Calculated properties

hexagonal ScAl2P3 (P-6m2) by r²SCAN => average DOS within approximately ±0.4 eV of the Fermi level 0.161 states/eV per atom
orthorhombic ordered MgSe0.1S0.1Te0.8 (C222) by PBEsol => formation energy from the elements -0.90 eV/atom
monoclinic Mg3Pb4S3Se4 (Cm), As atom occupying a Se lattice site (As_Se) (site 4 of 4), substitution level 1/12 by N12 (remark: doubtful: it includes the strain energy of another functional's geometry) => substitutional energy 1.71 eV
TiNiSi (P-62m), neutral Si vacancy (next to 6 Ni and 3 Ti), 27-atom cell by HSEsol => average DOS within approximately ±0.4 eV of the Fermi level 0.410 states/eV per atom